First-principles data

| formula | theory | extinction ratio of the wire grid at 193 nm [dB] | wire-grid polarizer transmittance at 193 nm [%] |
|---|---|---|---|
| NaCl-type mercury selenide | Meep, on r2SCAN | 10.8 | 23 |